GGA-PBEsol run on Ni3Sb2PBr in C2, +0.75% uniaxial strain along [100] finished: calculated VBM–CBM gap = 0.00 eV
DFT-LDA run on GaIn2P3 in Imm2, -2.4% uniaxial strain along [001] (remark: without LO-TO splitting) finished: maximum zone-center phonon frequency (no LO-TO splitting) = 374 cm-1